Calculated properties

We ran r2SCAN+rVV10 on Ag2Se (space group Cmcm) and found that its net magnetic moment is 0.00 μB per atom.
We ran PBE on rhombohedral manganese hafnium oxide (MnHfO3) (space group R-3) and found that its net magnetic moment is 0.00 μB per atom.
We ran r²SCAN on YBeSi (space group I41md) and found that its volume is 17.5 Å³ per atom.
When tetragonal magnesium thioaluminate (space group I-4) is calculated with r2SCAN+rVV10, the formation energy is -1.39 eV per atom.
When rhombohedral radium platinum iodide (RaPtI6) (space group R-3) is calculated with HSE06, the calculated least direct gap is 1.76 eV.
We ran r²SCAN on tetragonal calcium cobalt germanide (CaCoGe3) (space group I4mm) and found that its volume is 17.8 Å³ per atom.
We ran r2SCAN+rVV10 on rhombohedral zirconium tin selenide (ZrSnSe3) (space group R-3) and found that its net magnetic moment is 0.00 μB per atom.
When monoclinic zinc disulfate (space group P21) (gap: HSE06, wavelength: 589, thickness: 500) is calculated with r²SCAN, the calculated Kane energy of the transition across the least direct gap is 0.00 eV.